Simulation summary

crystal & case & theory & remark & result \\
\hline
ZrCl$_3$ + SiCl$_3$ dissociation channel of the isolated Zr(SiCl$_3$)Cl$_3$ molecule & - & ωB97M-V//ωB97X-D3(BJ) & not checked against measurements & bond cleavage energy at 0 K 2.45 eV \\
wz-GaN:Zn,Hf with 16.7% Zn and 16.7% Hf as percentages of all cation sites & (0001) film, 0% epitaxial strain, one Ga$_{32}$Zn$_8$Hf$_8$N$_{48}$ SQS supercell & GGA-PBEsol & not checked against measurements & a 3.261 angstrom; lattice constant c 5.220 angstrom \\
the gas-phase insertion SiHCl3 + SiF2 → SiHCl2SiClF2 & - & PW6B95-D3(BJ)//ωB97X-D3(BJ) & the same calculation in ωB97M-V missed its lab check on activation energies & activation enthalpy at 298 K relative to the separated reactants on the singlet surface 54.8 kJ mol⁻¹ \\
reaction Al(CH3)3* + CuCl* → Al(CH3)3Cl* + Cu* on Cu(111) & - & optB88-vdW//rev-vdW-DF2 & the same calculation in rev-vdW-DF2 missed its lab check; the path may rise further; a lower minimum lies just before the saddle; only an estimate, as no saddle converged; the top lies below the separated reactants or products & activation energy E$_a$ (reference: reactants adsorbed separately) 0.09 eV \\
diamond(100)(2×1) + 23.7 H/nm², adsorbed on the bare symmetric-dimer surface & removal of one surface atom as CH3(g), 1.01 nm² supercell & rev-vdW-DF2//r²SCAN+rVV10 & not checked against measurements; a rebuilt layer, which a real surface needn't reach; an upper bound; r2SCAN+rVV10's magnetism here may be an artefact & energy required for removal at the least strongly held site found, any ligands being taken from the surface 4.13 eV \\
HBr-induced splitting of Ga(OH)$_2$(H$_2$O)-PH$_2$ (GaP model cluster) at its Ga–P bond under aqueous conditions & reactants plus 3 explicit H2O, preformed etchant complex conc. 1 M, incoming group attaches to the metal first & DLPNO-CCSD(T)/CBS//B3LYP-D4 plus ωB97M-V/SMD solvation & this method missed its lab check; the metal has fewer neighbors than in many solids, so may react far more easily than its film; the metal may hold too few waters; ωB97M-V's barriers on metals are below measured ones & overall free-energy barrier ΔG‡ (25 °C, largest climb from the reactants or any earlier minimum) 74.2 kJ mol⁻¹; log10(k$_{Eyring}$/s⁻¹) per bond at 25 °C with 1 mol/L pre-associated etchant -0.2 \\
reaction Al(CH3CH(CH2)CH3)* + H* → Al* + CH3CH(CH3)CH3* on Al-terminated Al3Ta(110) & - & harmonic transition-state theory on rev-vdW-DF2 & this method missed its lab check on barriers; a lower minimum lies just before the saddle & lg(k$_f$/s⁻¹) at 200 °C, site-normalised, unit coverages -0.9; lg(k$_f$/s⁻¹) at 300 °C, site-normalised, unit coverages 1.5; lg(k$_f$/s⁻¹) at 400 °C, site-normalised, unit coverages 3.2 \\
clean Mo(110) surface & reaction MoO2Cl2 → MoO2Cl* + Cl* at a full inhibitor layer of HCOOH (bound by HCOOH → CHO2* + ½ H2; 7.2 per nm²), less one molecule per cell,, surface cell area 1.54 nm² & rev-vdW-DF2//r²SCAN+rVV10 & not checked against measurements & apparent activation energy relative to the separated reactants -0.98 eV; energy barrier with respect to the adsorbed state 0.73 eV; ΔE$_{rxn}$ (separated reactants → adsorbed products) -1.00 eV \\
a-InGaZnO (In:Ga:Zn = 1:2:1) & Zn atom (bonded to 4 O; to 5 O without the defect; 2.77 Å from the defect) at interstitial H (charge +1; as a hydroxyl; nearest metals Zn at 2.3 Å, Ga at 2.5 Å, In at 2.7 Å, Zn at 2.8 Å and Ga at 3.0 Å) & LAK on r²SCAN geometries & such values missed their lab check; a learned potential made the glass; includes a lasting rearrangement of the glass & ⁶⁷Zn NMR quadrupolar coupling parameter C_Q 34.9 MHz \\
antipolar orthorhombic (Pbca) ZrO$_2$ doped with 6.25 cat.% Ni, charge-compensated by oxygen vacancies on 3.12% of the O sites & σ = 0, single SQS configuration, Zr$_{30}$Ni$_2$O$_{62}$ & LDA & not checked against measurements & ΔE vs. Pca2_1 -5.6 meV per formula unit \\
hydroxylated monoclinic HfO2(-111), with 2.3 terminal OH and 2.3 bridging OH per nm² & surface O atom (bonded to H and Hf, and to Hf of the adsorbate; 0.3 Å above the adsorbate-free surface's top heavy atom) beside the adsorbed product of the step O-HfI3* + H2O → O-HfI2(OH)* + HI (earlier: HfI4 binds at O-H and loses I as HI), coverage 0.76 per nm² & r²SCAN on r²SCAN+rVV10 geometries & the product may have lower forms & Bader atomic charge q(O) in the electronic ground state -1.30 e; Bader charge of O with the core hole (hole charge included) -0.82 e \\
reaction Ti(CH3C(CH3)O)* → Ti* + CH3C(CH3)O* on Al-terminated γ-TiAl(110) & - & RPBE//rev-vdW-DF2 & this method puts whole depositions too far uphill; may include the slab's own magnetism & reaction energy for separately adsorbed reactants and products 1.03 eV \\
gas-phase dissociative ionization e⁻ + BF3(SMe2) → BF2(SMe2)⁺ + F + 2 e⁻ & - & B2GP-PLYP-D3(BJ)//ωB97X-D3(BJ) & not checked against measurements & reaction threshold energy from thermochemistry at 0 K 12.34 eV \\
zinc-blende GeSi & aluminum substitutional on silicon, ordered structure, -1 charge state, defect concentration 1×10²⁰ cm⁻³, electron-phonon scattering neglected & r²SCAN + T-matrix and Boltzmann transport & this method missed its lab check on dopants that give free carriers; the change in the bonds probably reaches beyond the atoms calculated; the real, disordered material conducts heat much less well & average phonon-defect scattering rate at 0.5 THz due to force-constant changes only 0.0026 ns⁻¹; average phonon-defect scattering rate at 1 THz due to force-constant changes only 0.044 ns⁻¹; average phonon-defect scattering rate at 1.5 THz due to force-constant changes only 0.27 ns⁻¹; average phonon-defect scattering rate at 2 THz due to force-constant changes only 1.3 ns⁻¹; average phonon-defect scattering rate at 3 THz due to force-constant changes only 29 ns⁻¹; average phonon-defect scattering rate at 4 THz due to force-constant changes only 19 ns⁻¹ \\
β-Si$_3$N$_4$(0001) surface with 6.0 F atoms and 6.0 NH groups per nm² & etch step (*N)2(*NH)SiF + HCl(g) → (*N)2SiClF···*NH2 (HCl adding across the Si-N back bond (to *NH)), cell area 1.50 nm² & RPBE//r²SCAN+rVV10 & not checked against measurements & energy change on adsorption of the intact reactant (negative if bound) 0.07 eV; product energy minus the sum of the isolated reactant energies 1.40 eV \\
a-InGaZnO (In:Ga:Zn = 1:3:6) & Zn atom (bonded to 5 O; 3.83 Å from the defect) at an O vacancy holding one H (charge +1; as H on metal; the missing O was bonded to 2 Ga and 2 Zn; nearest metals Ga at 1.9 Å, Zn at 2.1 Å, Zn at 2.5 Å, Ga at 3.0 Å and Zn at 3.1 Å) & r²SCAN & not checked against measurements; a learned potential made the glass; without the cell's charged background, about 0.2 eV higher per unit of positive charge; with the core hole its sign may differ & Zn 1s binding energy shift without final-state effects, relative to the Zn average in the defect-free film -0.58 eV; Zn 1s binding energy shift in the initial-state approximation, relative to the same atom without the defect -0.02 eV \\